Simulation summary

Crystal & System & Theory & Remark & Result \\
\hline
surface reaction c-C6(ads) → chain-C6(ads) on NiSi$_2$(111) with Si termination & chain-C6: a chain of bare carbon atoms, ring-C6: a ring of bare carbon atoms & rev-vdW-DF2 & this method missed its lab check; the surface itself rearranges & activation barrier relative to the adsorbed reactant 0.62 eV \\
the reaction Ir(cyclo[C(CHCH3)CHCHCHCH])* → Ir* + cyclo[C(CHCH3)CHCHCHCH]* on Ir(111) & - & rev-vdW-DF2 & this method missed its lab check & activation barrier relative to the adsorbed reactant 1.17 eV \\
dissociation of adsorbed SiCl$_2$I into adsorbed SiClI and an adsorbed Cl atom on Si-terminated IrSi(011) (axes b < a < c) & - & rev-vdW-DF2 & this method missed its lab check & activation barrier relative to the adsorbed reactant 0.06 eV \\
cyclo[CCH$_2$CHCHCHCHCHCH]* → cyclo[CCHCHCHCHCHCHCH]* + H* on Al-terminated θ-CuAl$_2$(001) & - & RPBE//rev-vdW-DF2 & - & activation barrier relative to the adsorbed reactant 1.04 eV \\
the reaction CH3OH* → CH2OH* + H* on Rh(111) & - & RPBE//rev-vdW-DF2 & - & activation barrier relative to the adsorbed reactant 0.89 eV; TS energy vs. gas-phase reactant 0.86 eV \\
the reaction Ti(CH3CH(CH3)O)4* → Ti(CH3CH(CH3)O)3(CH3C(CH3)O)* + H* on Al-terminated γ-TiAl(110) & - & r²SCAN+rVV10//rev-vdW-DF2 & the same calculation in rev-vdW-DF2 missed its lab check; the slab's lower magnetic state isn't used & activation barrier relative to the adsorbed reactant 1.73 eV; TS energy vs. gas-phase reactant -1.87 eV \\
surface dissociation step CH$_3$CCHC(CH$_3$)O* + * → CH$_3$CCHCCH$_3$* + O* on Al/Ni-terminated NiAl(110) & - & RPBE//rev-vdW-DF2 & - & activation barrier relative to the adsorbed reactant 0.41 eV \\
elementary step HCOOH* → CHOH* + O* on Cl-covered Mo(110) with 8.9 preadsorbed Cl atoms per nm² & 1.12 nm² cell & RPBE//rev-vdW-DF2 & the layer rearranges into a higher form than its reference, and a lower one may exist & activation barrier relative to the adsorbed reactant 1.61 eV; transition-state energy relative to the separately adsorbed products 0.79 eV \\
the reaction AlH(N(CH3)3)* → Al(N(CH3)3)* + H* on Al-terminated Al3Ta(110) & - & RPBE//rev-vdW-DF2 & the saddle has no imaginary mode on a rigid slab & activation barrier relative to the adsorbed reactant 0.43 eV \\
the reaction Al(CH3CH(CH2)CH3)Cl2* → AlCl2* + CH3CH(CH2)CH3* on Al/Rh-terminated RhAl(110) & - & rev-vdW-DF2 & this method missed its lab check; an earlier saddle may be higher & activation barrier relative to the adsorbed reactant 0.35 eV; TS energy vs. gas-phase reactant -1.70 eV \\
the reaction Ru(dmbd)(CO)3* → Ru(CO)3* + dmbd* on Ru(0001) precovered with 10.1 H per nm² & 1.59 nm² cell, dmbd: 2,3-dimethylbutadiene & rev-vdW-DF2 & this method missed its lab check on clean surfaces' barriers; the search may have missed a lower arrangement of the layer; a lower path may have been missed; only an estimate, as no saddle converged & activation barrier relative to the adsorbed reactant 0.95 eV; TS energy vs. gas-phase reactant -2.17 eV \\
c-C5H5(a) → c-[CCHCHCHCH](a) + H(a) on TaSi$_2$(10-12) (Si-terminated) & - & r²SCAN+rVV10//rev-vdW-DF2 & the same calculation in rev-vdW-DF2 missed its lab check & activation barrier relative to the adsorbed reactant 0.99 eV \\
SiH$_2$CH$_3$* → CH$_3$* + SiH$_2$* on Ni/Si-terminated NiSi(111) & - & r²SCAN+rVV10//rev-vdW-DF2 & the same calculation in rev-vdW-DF2 missed its lab check & activation barrier relative to the adsorbed reactant 0.82 eV \\
the reaction MoO(NH)(OH)Cl* → MoO(NH)Cl* + OH* on Mo/N-terminated β-Mo2N(001) & - & rev-vdW-DF2 & this method missed its lab check & activation barrier relative to the adsorbed reactant 0.97 eV \\
dissociation of adsorbed SiClF$_2$ into adsorbed SiClF and F on Mo/Si-terminated tetragonal MoSi$_2$(110) & - & RPBE//rev-vdW-DF2 & - & activation barrier relative to the adsorbed reactant 0.77 eV \\
Co(CH$_2$CHCH$_2$)(CO)$_3$* → Co(CO)$_3$* + CH$_2$CHCH$_2$* on Si-terminated CoSi$_2$(111) & - & rev-vdW-DF2 & this method missed its lab check; an adsorbed state has a lower form, perhaps behind a barrier; DFT didn't follow the whole path & activation barrier relative to the adsorbed reactant 0.87 eV \\
Al(CH$_3$)ClF* → AlClF* + CH$_3$* on Al/Ir-terminated IrAl(110) & - & RPBE//rev-vdW-DF2 & an earlier saddle may be higher & activation barrier relative to the adsorbed reactant 0.33 eV; TS energy vs. gas-phase reactant -0.82 eV \\
cleavage of hydrogen from surface-bound NH$_3$, with NH$_2$ and H both staying adsorbed, on Al$_3$Ti(110) terminated by aluminum & - & rev-vdW-DF2 & this method missed its lab check & activation barrier relative to the adsorbed reactant 1.16 eV; TS energy vs. gas-phase reactant 0.33 eV \\
surface dissociation step CH$_3$CH$_2$C* + * → CH$_3$CHC* + H* on Co/Si-terminated CoSi(100) & - & rev-vdW-DF2 & this method missed its lab check & activation barrier relative to the adsorbed reactant 0.73 eV \\
splitting of surface-bound SiClF$_2$ into surface-bound SiF$_2$ and one chlorine adatom on the silicon/titanium-terminated (131) face of C54 TiSi$_2$ (a-axis shortest, c-axis longest) & - & rev-vdW-DF2 & this method missed its lab check & activation barrier relative to the adsorbed reactant 0.00 eV \\
the reaction Ti(CH3CH(CH3)OH)(CH3CH(CH3)O)(NH)* → Ti(CH3CH(CH3)O)(NH)* + CH3CH(CH3)OH* on N/Ti-terminated TiN(100) & - & rev-vdW-DF2 & this method missed its lab check & activation barrier relative to the adsorbed reactant 0.28 eV \\
cleavage of hydrogen from surface-bound CH$_2$CH, with C$_2$H$_2$ and H both staying adsorbed, on Mo$_3$Si(110) terminated by silicon & - & rev-vdW-DF2 & this method missed its lab check & activation barrier relative to the adsorbed reactant 0.71 eV \\
cleavage of iodine from surface-bound SiH$_3$I, with SiH$_3$ and I both staying adsorbed, on NbSi$_2$(10-12) terminated by silicon & - & rev-vdW-DF2 & this method missed its lab check; it probably has a faster way to split & activation barrier relative to the adsorbed reactant 0.18 eV; TS energy vs. gas-phase reactant -0.33 eV \\
SiH(CH$_3$)$_2$* → SiHCH$_3$* + CH$_3$* on Ni(111) & - & rev-vdW-DF2 & this method missed its lab check & activation barrier relative to the adsorbed reactant 0.58 eV \\